DFT results

TaWMoAs₃ in #38 by PET-MAD-S 1.6 (machine-learned potential) (remark: without LO-TO splitting) => ω_max(Γ) 275 cm-1
BNO₄ in #82 by PBEsol => bulk modulus K 121 GPa
SiGe₅N₈ in #6, ε_[010] = -1%, uniaxial by PBEsol => effective mass of electrons 0.30 m₀
Cr3AlB4 in Pmmm, +1.5% uniaxial strain along [010] by r²SCAN => computed energy gap 0.00 eV